Computed values

When a Ga atom (bonded to 4 O; 2.92 Å from the defect) at interstitial H (charge +1; as a hydroxyl; nearest metals Zn at 2.3 Å, Ga at 2.6 Å, Ga at 2.6 Å, Zn at 2.6 Å and Zn at 2.7 Å) in amorphous Ga-Zn-O with Ga:Zn = 1:1 is calculated with r2SCAN (remark: such values missed their lab check; a learned potential made the glass), the quadrupole coupling C_Q of ⁷¹Ga is 10.1 MHz and the field-gradient asymmetry η is 0.75.
When a Ga atom (bonded to 4 O; 3.18 Å from the defect) at two interstitial H from a split H2 (charge 0; as one H on metal and a hydroxyl; the metals nearest to either H are Zn at 1.6 Å, Zn at 2.5 Å, In at 2.6 Å, In at 2.6 Å and In at 2.8 Å) in amorphous In-Ga-Zn oxide (In:Ga:Zn = 1:1:2) is calculated with HSE06 on r²SCAN geometries (remark: such values missed their lab check; a learned potential made the glass), the quadrupole coupling C_Q of ⁷¹Ga is 23.5 MHz.